{"formula": "ordered WS1.5Se0.5", "case": "isolated sheet", "xc": "DFT (LDA)", "remark": "doubtful", "electron affinity χ [eV]": 3.76}
{"formula": "Al6PAs2Sb3", "sg": "No. 156", "case": "(0001) in-plane biaxial strain of +2.25%", "xc": "DFT (PBEsol)", "conduction-band effective mass [m_e]": 0.21}
{"formula": "In4Au3P7", "sg": "R3m", "xc": "PET-MAD-S 1.6 (machine-learned potential)", "elastic tensor component C44 [GPa]": 13.00, "Poisson's ratio (Hill)": 0.386, "longitudinal wave speed cL in a polycrystal [km/s]": 4.030, "aggregate shear-wave velocity VS [km/s]": 1.740, "elastic Debye temperature θD [K]": 204.3}
{"formula": "Ba3ZrHf2O9", "sg": "No. 123", "xc": "DFT (PBE)", "remark": "doubtful", "orientationally averaged effective hole mass (harmonic average) [m_e]": 1.140}